gas-phase dissociation Ru(MeCp)(dmpd) → Ru(dmpd) + MeCp, dmpd: 2,4-dimethylpentadienyl by ωB97M-V//ωB97X-D3(BJ) (remark: not checked against measurements) → bond dissociation energy at 0 K 5.34 eV